crystal; space group; method; average volume per atom [Å³ per atom]
TiCdCu₂S₄; I-42m; PBEsol; 20